According to r2SCAN, the (11-20) surface of In3GaAs4 in P3m1 (4.2 Å film) has an electron affinity of 3.5 eV.
According to LDA, the (001) surface plane of FeSeS in P2_13, No. 198 (5.5 Å thick film) has an electron affinity of 4.7 eV.
At the r²SCAN+rVV10 level, the (110) surface of Ag2PdO2 in C2/m (8.5 Å film) shows an electron affinity of 5.2 eV.
According to r²SCAN+D3(BJ), the (11-20) surface plane of In2Ga2P3As in P3m1, No. 156 (8.0 Å thick film) has an electron affinity of 3.7 eV.
According to PBEsol, a sheet of Pb4S2TeSe (remark: doubtful) has an electron affinity of 3.2 eV.
At the WC level, a (001)-oriented slab of CdHgTe2 (slab thickness of about 12 Å, indexed in the ordered cell, Te atoms nearest the surface replaced with S) shows an electron affinity of 4.2 eV.
According to r²SCAN+rVV10, the (100) surface plane of Ba2SnBi2 in Cmc2_1, No. 36 (9.4 Å thick film) has an electron affinity of 2.5 eV.
At the HISS+SOC level, a two-dimensional crystal of Hf2S3Te in C2/m, No. 12 (4L) (remark: doubtful: this k-mesh is coarse for a metal) shows an electron affinity of 4.9 eV.